According to DFT (r2SCAN), an O atom (bonded to 2 Ga and 1 Zn; to 1 Ga and 3 Zn without the defect; 2.73 Å from the defect) at interstitial H (charge -1; as H on metal; nearest metals Ga at 1.5 Å, Ga at 2.5 Å, Ga at 2.6 Å, Zn at 3.2 Å and Ga at 3.4 Å) in low-density non-crystalline InGaZnO₄ (mass density 5.53 g/cm³) (remark: such values missed their lab check; a learned potential made the glass; usually not the lowest form at this charge; includes a lasting rearrangement of the glass) has a quadrupole coupling C_Q of ¹⁷O of 2.63 MHz and a field-gradient asymmetry η of 0.41.